trigonal HgZnBiBr(11-20) surface in P3m1, No. 156, 4.7 Å thick layer; PBE+D3(BJ); computed band-gap energy 1.30 eV
tetragonal In2PAs in P-4m2, No. 115; PBE+D4 (remark: doubtful: so small a gap may close between the k-points); computed band-gap energy 0.10 eV